DFT results

Ag_Cu substitutional defect in amorphous Cu50Ta50, average over sites / PBEsol on r²SCAN geometries (remark: the same calculation in r2SCAN missed its lab check; a learned potential made the glass; only 2 sites gave a value; sites were chosen for an easy hop of the host's atom) / vacancy-mechanism activation energy referenced to Cu self-diffusion, ΔEm − Eb with Eb positive for attraction -0.33 eV
Ir_Cu substitutional defect in amorphous Cu50Zr50, average over sites / PBEsol on r²SCAN geometries (remark: the same calculation in r2SCAN missed its lab check; a learned potential made the glass; sites were chosen for an easy hop of the host's atom) / vacancy-mechanism activation energy referenced to Cu self-diffusion, ΔEm − Eb with Eb positive for attraction 0.06 eV